Calculated properties

ScZr2N2 (space group Immm, orthorhombic)
functional: r2SCAN
shear modulus of elasticity: 98 GPa
modulus of elasticity: 246 GPa

NbSbO5 (space group C2/c, monoclinic)
functional: r2SCAN
shear modulus of elasticity: 101 GPa
modulus of elasticity: 259 GPa